{"formula": "β-PdZn", "sg": "P4/mmm", "case": "uniaxially strained by -1% along [100]", "xc": "GGA-PBEsol", "lowest optical phonon at the zone centre (negative if imaginary) [cm⁻¹]": 178.5}